Simulation summary

Formula	Space group	Method	Remark	Net moment [μB per atom]
Al9Si8Te8	R-3m, rhombohedral	r2SCAN meta-GGA	-	0.00
MgZnBe2Te4	I-4, tetragonal	r2SCAN+rVV10	-	0.00
silver aluminum sulfide	Pmc21, orthorhombic	r2SCAN+rVV10	-	0.00
Na4YNbO6	C2, monoclinic	DFT (PBEsol)	-	0.00
Nd3CuO6	P2/m	r2SCAN meta-GGA	4f moments left out	0.00
Ac2CoSi	P-3m1, trigonal	r2SCAN+rVV10	the magnetic order is undecided	0.07
PbMg(BO3)2	R-3	r2SCAN meta-GGA	-	0.00
MgZnPN3	Cc, monoclinic	HSE06 hybrid DFT	-	0.00